Simulation summary

compound & space group & case & functional & remark & result \\
\hline
pristine Pt(111) & - & ordered monolayer of the phosphonic acid C2H7O3P (R-PO(OH)2 → RPO3H* + ½ H2, R = ethyl), molecules packed at 3.75 per nm², 1 to a cell & r2SCAN+rVV10 on rev-vdW-DF2 geometries & not checked against measurements & reaction energy per molecule relative to the uncoated surface and gas-phase molecules (negative = favorable) -1.17 eV; work function of the unfunctionalized surface 5.85 eV \\
SrTiO$_3$ in the amorphous state & - & reaction Ti-O + NH3 → Ti-NH2 + H-O of one molecule with one Ti-O bond, at one 1.92 Å bond picked as typical, with the attacked Ti bonded to 5 O, and the leaving O to 3 Ti and 2 Sr at angles of 84°, 92°, 102° and 114° to the bond & rev-vdW-DF2 on r2SCAN+rVV10 geometries & not checked against measurements; a learned potential made the glass; other bonds change too; the search is unsure in glasses with a metal & energy of the unreacted molecule adjacent to the bond vs. the isolated molecule and guest-free glass 1.12 eV \\
a Si dangling bond (backed by three N) with Sb in place of the Si near the interface of Si3N4 on the polar faces of GaN & - & 5.1 Å into the amorphous Si3N4 from interface 2, the N face, (000-1), of GaN against Si3N4 & TASK & one site in one model; shallow levels aren't counted; the carrier is trapped on other atoms nearby & charge state with minimum formation energy at the GaN VBM 2 e; stable charge state at the CBM of GaN -2 e \\
Ir(111) with one fcc-bound O atom per four top-layer Ir atoms (2×2 periodicity) & - & O atom (bonded to N) of intact adsorbed Co(CO)3(NO), adsorbed at an areal density of 0.98/nm² & r2SCAN+rVV10 & partly dissociated, with a bond stretched by over 18%; at best metastable, as a reacted form is lower & O-N bond distance 1.18 Å; height along the surface normal, measured from the adsorbate-free slab's topmost heavy atom 1.7 Å \\
amorphous In-Ga-Zn-O (In:Ga:Zn = 1:2:1) & - & H atom (neighbours Ga at 1.57 Å (which has 4 O); nearest O at 2.29 and 2.64 Å) at an O vacancy with one H 3.7 Å away (charge 0; as H on metal; the missing O was bonded to 1 In and 2 Ga; the metals nearest to the vacant site are In at 1.7 Å, Ga at 1.8 Å, In at 2.7 Å, Ga at 2.8 Å and Ga at 3.2 Å) & r²SCAN & not checked against measurements; a learned potential made the glass; it may ionize in a larger cell; this form is never the stable one in HSE06 & ¹H isotropic hyperfine coupling constant 18.3 MHz; weakest principal hyperfine coupling to the hydrogen-1 nucleus 17.3 MHz; A$_{mid}$(¹H) (hyperfine principal value of intermediate magnitude) 17.5 MHz; principal hyperfine parameter A$_{ii}$ of ¹H (largest in magnitude) 20.0 MHz \\
Σ3 (112) symmetric tilt grain boundary about [1$\bar{1}$0] in CsCl-type IrAl & - & pulled perpendicular to the grain boundary at 0 K with the cross-sectional lattice fixed, 40 sites, minimum width 4.2 Å, boundaries spaced 12 Å & PBEsol & not checked against measurements & ITS change from bulk (same loading direction, primitive cell) -13.0 % \\
Ta$_5$N$_6$ & P6$_3$/mcm, hexagonal & Rh$_{\mathrm{N}}$ & RPBE on r2SCAN geometries & not checked against measurements & defect formation energy of dissolved Rh, chemical potentials set by bulk Rh and N$_2$ 3.07 eV \\
luzonite-type Ga$_{0.75}$Al$_{0.25}$As & - & K$_{\mathrm{i}}$, ordered phase of the alloy & r²SCAN & - & net atomic charge of K from Bader analysis, defect charge state +1 0.60 e \\
wurtzite Al0.67Sc0.33N with Ca on 8.33% of the cation sites and Si on 8.33% of the cation sites & - & stress-free, one quasi-random Al24Sc16Si4Ca4N48 cell, uniform polarization reversal through the layered hexagonal structure & LDA & not checked against measurements & energy barrier for polarization reversal 75.2 meV per formula unit; energy of the polarization-reversed state with respect to the starting state, for a fixed dopant arrangement 6.6 meV per formula unit; half of the polarisation reversal 2P_s along the c-axis 105.6 μC/cm2 \\
an O vacancy with added N near the interface of amorphous SiO2 on amorphous InGaZnO4 & - & 2.2 Å into the amorphous InGaZnO4 from interface 2 & HSE06 & one site in one model; the passivant doesn't stay bonded at the defect; this method missed its lab check & Fermi-contact term A$_{iso}$ for N-14, atom of highest spin density, q = +4 18.9 MHz \\
La$_2$Hf$_2$O$_7$ in the amorphous state & - & reaction La-O + HF → La-F + H-O of one molecule with one La-O bond, one representative 2.4 Å bond, the attacked lanthanum having 7 O neighbours and the leaving O having 1 Hf and 2 La neighbours at 100° and 106° from the bond, in the reacted configuration & r2SCAN+rVV10 & a learned potential made the glass; other bonds change too; the molecule falls apart with no barrier; the attacked bond doesn't fully break & QTAIM charge of the attacked La center 2.17 e; Bader effective charge of the departing O atom -1.36 e; atoms-in-molecules (AIM) net charge of the molecule's fluorine -0.80 e; partial charge (Bader) on the transferred H 0.63 e \\
beta-Si$_3$N$_4$ & - & Ti$_{\mathrm{Si}}$–Si$_{\mathrm{N}}$ center, ground-state configuration in each charge state & DD-r2SCAN & the supercell may bias an open shell's anisotropy; not checked against measurements & slope of the defect formation energy versus biaxial strain in the (001) plane (tensile positive) for charge state 0 -351 meV/%; lowest slope of formation energy vs. tensile strain among defect orientations, uniaxial stress along [100], charge 0 -128 meV/%; strain derivative of the defect formation energy for uniaxial stress along [100] (tensile strain positive), charge state 0, maximum over defect orientations -86 meV/% \\
zinc-blende GaAs & - & Cl interstitial migration, path: the lowest for long-range travel, charge -1 & HSE06 & the same calculation in r2SCAN missed its lab check & migration volume ΔV$_m$ = ∂E$_m$/∂P 2.8 Å³; rate of change of the diffusion barrier with equibiaxial tensile strain in the (001) plane, lowest value over orientations -18 meV/%; biaxial strain sensitivity of the activation energy for migration, (001) plane, tension positive, signed maximum over orientations -8 meV/%; lowest (signed) strain coefficient of the migration energy among orientations, under uniaxial tension along [110] -60 meV/%; maximum strain derivative of the migration barrier over orientations, uniaxial stress along [110] (tensile strain positive) 43 meV/% \\
m-HfO$_2$(001) between two Ti$_3$AlC(001) contacts & - & O atom (bonded to 2 Hf at 2.02 to 2.05 Å and 1 Y at 2.27 Å; bonded to the added Y; 4.8 Å into the monoclinic HfO2(001) from the electrode's outer plane) at Y on Hf's site (2.9 Å into the monoclinic HfO2(001) from the electrode's outer plane) in a stack & LAK ΔSCF on r2SCAN geometries & atoms' shifts narrowly missed their lab check; one small model of the interface; the stack's own moments are left out; the oxide's binding energies are probably too high & O 1s XPS peak position in binding energy (E$_F$ = 0, calibrated to one measured peak) 531.18 eV \\
elementary step Zn(Me-amd)(C$_2$H$_5$)* → Zn(C$_2$H$_5$)* + Me-amd* on the Ni(111) surface & - & Me-amd: N,N'-dimethylacetamidinate & RPBE//rev-vdW-DF2 & no saddle was found on the path & E$_a$ along the proposed path (from the adsorbed reactant) 0.00 eV; E$_{max}$(proposed path) − E(gas-phase reactant) -0.13 eV \\
InGaZnO4 & P2/m & Si on Ga's site next to a vacancy of In, with its cations ordered, on the In site with 6 O neighbours at a mean 2.19 Å, net spin 1 μB at charge +1 and 2 μB at charge 0, in a metastable form at charge +1 and 0 & HISS & the same atoms are lower as another defect; may be a broken-symmetry spin state; one charge is never the lowest (negative U); such values missed their lab check & effective vibrational energy ħΩ of the charge +1 state along the +1/0 configuration coordinate 21 meV; relaxation energy in charge state 0, from the equilibrium geometry of charge state +1 1.23 eV; S (q = 0, from the q = +1 geometry) 39; effective vibrational energy ħΩ of the charge 0 state along the +1/0 configuration coordinate 27 meV; emission FWHM at 0 K for electron capture in charge state +1 0.50 eV \\
4H-SiC & P63mc & interstitial Ta, 4H polytype, charge +3, no free-carrier scattering, 1e20 defects/cm³, averaged over directions & HSE06 (partly with r2SCAN force constants) + T-matrix and Boltzmann transport & the same calculation in r2SCAN missed its lab check on dopants that give free carriers; the defect's scattering is probably a little low; from a small supercell, whose images affect the defect strongly & phonon thermal conductivity at room temperature with mean free paths limited to 20 nm by boundary scattering 20.4 W/(m K); phonon thermal conductivity at room temperature with mean free paths limited to 100 nm by boundary scattering 35.4 W/(m K); phonon thermal conductivity at room temperature with mean free paths limited to 1000 nm by boundary scattering 50.2 W/(m K) \\
VC & Fm-3m & (110) surface, 16.1 Å slab, relaxed in the 1×1 cell, cut between atomic planes 1.47 Å apart, with V and C outermost on both sides, for the V atom 0.23 Å below the outermost atom & r²SCAN & r2SCAN probably overstates the clean faces' magnetism; the slab has begun to turn into another phase & atomic displacement along the outward surface normal from the bulk-truncated position -0.18 Å; in-plane shift Δr$_∥$ from the bulk lattice site 0.00 Å; partial charge from Bader analysis 1.43 e; minimum V-C distance 1.926 Å \\
the reaction CHCHCH* → CHCHC* + H* on Si-terminated Mo5Si3(110) & - & - & rev-vdW-DF2 & not checked against measurements & reaction energy at infinite separation of the adsorbed species 0.19 eV \\
α-cristobalite SiO2(101) with 4.9 single silanols per nm² & - & surface O atom (bonded to Si, and to W of the adsorbate; level with the adsorbate-free surface's top heavy atom) beside the adsorbed product of the step O-WF5* + N2H4 → O-WF4(NHNH2)* + HF (earlier: WF6 binds at O-H and loses F as HF), coverage 0.61 per nm² & PBEsol ΔSCF on r2SCAN+rVV10 geometries & its lab check passed, but had no case like this; the product may have lower forms & O 1s core-level binding energy (CLBE, from the surface's pre-adsorption vacuum level, aligned to one measured peak) 537.81 eV; ΔBE(O 1s) vs. the substrate peak -0.13 eV \\
amorphous In-Ga-Zn-O (In:Ga:Zn = 4:1:1) & - & O atom (bonded to 1 In, 1 Ga and 2 Zn; 3.69 Å from the defect) at interstitial H (charge -1; as H on metal; nearest metals Zn at 1.8 Å, In at 1.8 Å, Zn at 3.2 Å, Ga at 3.4 Å and Ga at 3.7 Å) & HSE06 on r2SCAN geometries & such values missed their lab check; a learned potential made the glass; usually not the lowest form at this charge; includes a lasting rearrangement of the glass; the sign means little, as η is near 1 & oxygen-17 quadrupolar coupling C_Q -2.98 MHz \\
HCOOH* → CHOH* + O* on Ru(0001) precovered with 2.0 CH$_2$CHCHCH$_2$/nm² & - & 1.02 nm² of surface per periodic cell & rev-vdW-DF2 & - & O-C bond length in the transition state (breaking bond) 1.85 Å; absolute value of the transition-state imaginary frequency, frozen slab 267 cm-1; q$_{Bader}$(ads) at the TS -0.74 e; ZPE correction to the forward barrier -0.02 eV \\
reaction Ru(chd)(CO)3* → Ru(CO)3* + chd* on Al-terminated RuAl(100) precovered with 22.3 Ru per nm² & - & 1.61 nm² cell, chd: 1,3-cyclohexadiene & harmonic transition-state theory on rev-vdW-DF2 & this method missed its lab check on clean surfaces' barriers; the surface itself rearranges; the layer rearranges into a higher form than its reference, and a lower one may exist; an adsorbate's ring lies on the surface, and has nearly left its metal; it may split as it lands; the barrier may be too high, as the path starts above the reactants' lowest state; the program warned about an electronic state; the search may have missed a lower arrangement of the layer; may be too fast, as any rise to the separated fragments isn't counted & log10 of the rate constant of the forward reaction in s⁻¹ at 200 °C 7.3; log10 of the rate constant of the forward reaction in s⁻¹ at 300 °C 8.3; log10 of the rate constant of the forward reaction in s⁻¹ at 400 °C 9.0 \\
dissociation of adsorbed Ir(CO) into adsorbed Ir and adsorbed CO on Si-terminated IrSi(011) (axes b < a < c) precovered with 15.3 Si atoms/nm² & - & 1.57 nm² of surface per periodic cell & harmonic transition-state theory on rev-vdW-DF2 & this method missed its lab check on clean surfaces' barriers; the surface itself rearranges; an adsorbed state may be short-lived; the barrier may be far too high, as the path may not begin at the reactant's lowest pose; the layer is metastable; only an estimate, as no saddle converged & log10 of the backward rate constant in site⁻¹ s⁻¹ at 300 °C and unit coverages 11.9 \\
Ca-Si co-doped wurtzite AlN with 16.7% Ca and 16.7% Si on the cation sites & - & (0001) epitaxial film, biaxial strain of +1%, alloy modelled by one Al$_{32}$Ca$_8$Si$_8$N$_{48}$ SQS, spatially uniform P reversal passing through hexagonal BN-like layers & LDA & not checked against measurements & energy barrier for polarization reversal 380.9 meV per formula unit; energy of the polarization-reversed state with respect to the starting state, for a fixed dopant arrangement -7.6 meV per formula unit; half of the polarisation reversal 2P_s along the c-axis 123.8 μC/cm2 \\
AlN(10$\bar{1}$0) surface with every topmost Al capped by one NH$_2$ and every topmost N by one H & - & N atom (in CH6AlN2; bonded to H, N and Al; accepting 2 H bonds from N, donating an H bond to N) of the adsorbed product of the step N-AlMe2* + N2H4 → N-AlMe(NHNH2)* + CH4 (earlier: AlMe3 monomer binds at N-H and loses Me as CH4), adsorbed at an areal density of 1.08/nm² & HSE06 ΔSCF on r2SCAN+rVV10 geometries & its lab check passed, but had no case like this; the product may have lower forms & N 1s core-level binding energy (CLBE, from the surface's pre-adsorption vacuum level, aligned to one measured peak) 402.35 eV; ΔBE(N 1s) vs. the substrate peak 1.41 eV \\
TiAl$_3$ & I4/mmm, tetragonal & freestanding 3.21-nm-thick (001)-oriented thin film, D0₂₂ phase, N = 15 layers, double-sided Al termination, 300 K, j ∥ [010] & RPBE on rescaled r2SCAN geometries & not checked against measurements & ballistic conductance per unit width for a Fermi level shift of -0.2 eV 20.2 G₀/nm; ballistic conductance per unit width for a Fermi level shift of -0.1 eV 17.6 G₀/nm; ballistic conductance per unit width for a Fermi level shift of +0.1 eV 16.2 G₀/nm; ballistic conductance per unit width for a Fermi level shift of +0.2 eV 15.6 G₀/nm \\
HfZrO4 & Pc & C on O's site next to Sc on Hf's site, polar orthorhombic phase, Hf and Zr in alternate (001) planes, charge +2, spin 1/2, on the O site with 1 Hf and 2 Zr at a mean 2.11 Å, about C1 symmetry, nucleus: O with 1 C at 1.36 Å, 1 Sc at 2.17 Å, 1 Hf at 2.21 Å and 1 Zr at 2.60 Å, 1.36 Å from the atom with the most spin & HSE06 & - & spin-up minus spin-down p occupation in the atom's PAW sphere 0.081 electrons \\
chlorinated monoclinic HfO2(-111), with 9.2 Cl per nm² & - & ligand transfer Cl* + H(Me2amd) → Me2amd* + HCl (Me2amd = N,N'-dimethylacetamidinate), which hands Me2amd to a top Hf atom (originally bonded to 4 O and 3 Cl), 1.31 nm² cell & rev-vdW-DF2//r2SCAN+rVV10 & r2SCAN+rVV10 missed its lab check on barriers; a far lower form of the product probably exists; a lower path may exist; a surface atom is also pulled from its site; includes the strain of a crowded layer; the saddle may be that of another motion & reverse activation barrier relative to the adsorbed products 0.29 eV \\
fluorinated wurtzite ZnO(10-10), with 11.9 F per nm² & - & ligand transfer F* + CH3COCl → Cl* + CH3COF, which hands Cl to a top Zn atom (originally bonded to 4 F and 1 O), 1.34 nm² cell & ωB97M-V//r2SCAN+rVV10 & not checked against measurements; the surface is metastable, as it has a lower form & energy of the most stable bound configuration located relative to reactants at infinite separation -1.50 eV; reaction energy from the most strongly bound state found to the separated products 0.74 eV \\
monoclinic HfO$_2$(001) slab supported on non-crystalline SiO$_2$ & - & Hf atom (bonded to 6 O at 2.00 to 2.25 Å; 2.3 Å from the defect's centre; 4.0 Å into the monoclinic HfO2 from the interface) at an O vacancy (charge +2; 5.9 Å into the monoclinic HfO2 from the interface) in a stack & r2SCAN ΔSCF on HSE06 geometries & atoms' shifts narrowly missed their lab check; one small model of the interface; the frozen core made Hf's shifts 21% too large in test molecules & ΔE$_B$(Hf 4f) relative to the average inside defect-free monoclinic HfO$_2$ 0.56 eV \\
Co(acac)3 adsorbed on Si-terminated CoSi2(111) precovered with 6.1 Co per nm² & - & 1.49 nm² cell, acac: acetylacetonate & rev-vdW-DF2 & - & minimum adsorbate–surface C–Co distance 2.01 Å; minimum adsorbate–surface O–Si distance 1.84 Å; minimum adsorbate–surface O–Co distance 2.00 Å; r$_{max}$(C–C), adsorbate-internal bonds 1.52 Å; longest Co-O bond length in the adsorbate 1.95 Å; longest C-O bond length in the adsorbate 1.44 Å \\